Simulation summary

Cr1 Mg1 S4 Sc1 [Imma, No. 74], (110) face, slab: large
functional: the study of adsorption in HSE06 (starting from r2SCAN's structures)
energy of adsorption of CO from the Heyd–Scuseria–Ernzerhof (HSE06) functional: -0.68 eV

MgZn2Be3S6 [Pna21]
functional: r²SCAN
computed energy gap: 4.23 eV

Ti2Al3 [C2/m], (001) surface
functional: PBEsol
E_surf: 1.39 J m-2

FeSi-type OsSi [P2₁3, No. 198], no spin
functional: r²SCAN
shear modulus: 87.7 GPa
Young's modulus of elasticity: 233 GPa

Al2 Co2 Ge1 [P3̄m1, No. 164]
functional: r²SCAN
enthalpy of formation: -0.31 eV per atom

Ga1 Mn2 Pt5 [Pbam, No. 55]
functional: r²SCAN
bulk modulus K: 206 GPa

Ba8Ca2V6O25 [P3]
functional: r²SCAN
volume: 16.8 Å³/atom

Al2 As2 Te1 Zn1 [C222₁, No. 20]
functional: r²SCAN
magnetization M: 0.00 μ_B/atom